Simulation summary

When ZrRh (space group Cmcm) is calculated with r2SCAN, the ε″ (interband, 3 eV) is 15 and the ε″ (interband, 5 eV) is 14.

When C15 CaNi$_{2}$ is calculated with r2SCAN, the ħω_p is 3.24 eV, the RMS Fermi velocity is 2.88 ×10⁵ m/s, the λ × ρ$_{0}$ is 14.9 ×10⁻¹⁶ Ω m² and the spin polarization P of the electric current is 10 %.

We ran r2SCAN+U on RbSr$_{2}$CoO$_{4}$ (space group Cmcm) and found that its ΔE$_{hull}$ is 21 meV atom⁻¹ and its crystallographic density D$_{x}$ is 4.56 g/cm^3.

When K$_{5}$SnSb$_{3}$ (space group P2$_{1}$/c) is calculated with r2SCAN+rVV10, the density of states effective mass for electrons is 3.6 mₑ, the effective density of states for electrons at T = 300 K is 1.7e+20 cm⁻³, the energy distance from the lowest conduction band to the next is 0.00 eV, the hole effective mass is 0.93 mₑ, the hole density-of-states effective mass is 1.3 mₑ and the N$_{v}$ at 300 K is 3.5e+19 cm⁻³.

When K$_{4}$FeO$_{4}$ (space group P$\bar{1}$) is calculated with r2SCAN+U, the density of states effective mass for electrons is 16 mₑ, the effective density of states for electrons at T = 300 K is 1.6e+21 cm⁻³, the energy distance to the next-lowest conduction band with the same spin orientation is 0.02 eV, the hole effective mass is 8.2 mₑ, the hole density-of-states effective mass is 12 mₑ and the N$_{v}$ at 300 K is 1e+21 cm⁻³.

We ran r2SCAN+U on Ca$_{3}$MnO$_{4}$ (space group C2/m) and found that its electron effective mass at 26° from c* is 0.67 mₑ, its [10$\bar{1}$]-direction electron mass is 0.83 mₑ and its effective mass of electrons along the crystallographic b axis is 0.88 mₑ.

We ran r2SCAN on MgCuGa2 (space group Cmcm) and found that its E$_{f}$ is -0.19 eV/atom.

We ran r2SCAN on YMg5Rh6 (space group Cmmm) and found that its electron occupation of the 4d subshell per yttrium atom is 2.3, its Y 4d-band center vs. E$_{F}$ (occupied states) is -2.48 eV, its electron occupation of the 4d subshell per rhodium atom is 8.8 and its Rh 4d-band center vs. E$_{F}$ (occupied states) is -1.85 eV.

We ran r2SCAN+U on NiMnSbO$_{6}$ (space group P$\bar{3}$1c) and found that its Ni 3d PDOS at E$_{F}$ (states/eV/Ni atom) is 0.30, its Mn 3d PDOS at E$_{F}$ (states/eV/Mn atom) is 0.15, its Sb 5s PDOS at E$_{F}$ (states/eV/Sb atom) is 0.001, its Sb 5p PDOS at E$_{F}$ (states/eV/Sb atom) is 0.010 and its O 2p PDOS at E$_{F}$ (states/eV/O atom) is 0.53.

When CoIrGa$_{2}$ (space group P4/mmm) is calculated with r2SCAN, the absolute local spin moment on Co including SOC is 1.27 μB.

We ran r2SCAN+rVV10 on Tl$_{4}$Dy$_{3}$TmS$_{8}$ (space group R$\bar{3}$m) and found that its Tm–S nearest-neighbor distance is 2.71 angstrom, its Dy–S nearest-neighbor distance is 2.74 angstrom and its Tl–S nearest-neighbor distance is 3.20 angstrom.

We ran r2SCAN on Zn$_{8}$In (space group I4/mmm) and found that its cell volume per atom is 15.6 Å³ per atom.

We ran r2SCAN on Cr$_{5}$Te$_{4}$Se$_{4}$ (space group C2/m) and found that its cell volume per atom is 23.4 Å³ per atom.

When Ba4Pt2Br (space group R-3m) is calculated with r2SCAN+rVV10, the unscreened intraband plasma energy is 2.38 eV, the minimum principal-axis bare plasma energy ħω_p,min is 1.11 eV, the lowest plasmon energy is 5.24 eV, the localised surface plasmon Q factor (−ε$_{1}$/ε$_{2}$) for 633 nm light is 0.23, the opaque-surface solar absorptance α$_{sol}$ is 62 % and the light transmittance τ$_{v}$ of a 10 nm layer is 74 %.

We ran r2SCAN+rVV10 on SnTe$_{5}$ (space group P2/m) and found that its shortest Te–Te bond length is 2.80 angstrom and its Sn–Te nearest-neighbor distance is 3.05 angstrom.

When La$_{3}$Hg$_{2}$ (space group I4/mmm) is calculated with r2SCAN, the unscreened intraband plasma energy is 3.48 eV, the minimum principal-axis bare plasma energy ħω_p,min is 2.31 eV, the lowest plasmon energy is 8.66 eV, the localised surface plasmon Q factor (−ε$_{1}$/ε$_{2}$) for 633 nm light is 0.39, the opaque-surface solar absorptance α$_{sol}$ is 36 % and the light transmittance τ$_{v}$ of a 10 nm layer is 24 %.

We ran r2SCAN+U on Li$_{21}$Fe$_{4}$O$_{16}$ (space group C2) and found that its volume magnetization μ$_{0M}$ is 0.57 T.

When Cs$_{2}$TiP$_{4}$O$_{13}$ (space group P$\bar{1}$) is calculated with r2SCAN, the ΔE$_{hull}$ is 0.0 meV atom⁻¹, the E$_{coh}$ is 5.40 eV/atom and the crystallographic density D$_{x}$ is 3.36 g/cm^3.

We ran r2SCAN shifted to the HSE06 gap on Ga2PoS4 (space group I4/m) and found that its long-wavelength index of refraction is 2.58, its ε$_{inf}$ is 6.67, its index of refraction n for 589 nm light is 2.78, its Δn(λ → ∞) is 0.379, its 589 nm birefringence is 0.516 and its threshold energy for direct absorption of 1 per micrometer is 2.97 eV.

When C$_{5}$H$_{12}$Br$_{3}$Cu$_{2}$N (space group P$\bar{1}$) is calculated with r2SCAN+rVV10 shifted to the HSE06 gap, the threshold energy for direct absorption of 1 per micrometer is 3.80 eV, the calculated absorption edge offset above E$_{g}$ is 0.07 eV, the threshold energy for direct absorption of 10 per micrometer is 5.35 eV, the α at 589 nm (direct transitions only) is 0.00 per μm and the ideal solar cell efficiency for a 0.5 μm thick absorber with direct absorption only is 0.3 %.

We ran r2SCAN on Y3GaOS (space group P21/m) and found that its reflectivity at 450 nm is 27 %, its reflectivity at 550 nm is 41 %, its reflectivity at 633 nm is 46 % and its reflectivity at 650 nm is 46 %.

When Au3K2RbSb2 (space group R-3m) is calculated with HSE06, the calculated E$_{gap}$ is 1.38 eV.

When Ti$_{2}$FeNiIr$_{2}$Al$_{2}$ (space group P$\bar{4}$m2) is calculated with r2SCAN, the modulus of the aluminum nuclear quadrupole coupling e²Qq/h is 1.13 MHz and the highest ν$_{NQR}$(Al) is 0.306 MHz.

We ran r2SCAN on FeCo$_{2}$Al$_{3}$ (space group P4/mmm) and found that its ⟨q$_{Bader}$⟩(Fe) is -1.38 e, its ⟨q$_{Bader}$⟩(Co) is -2.11 e and its ⟨q$_{Bader}$⟩(Al) is 1.87 e.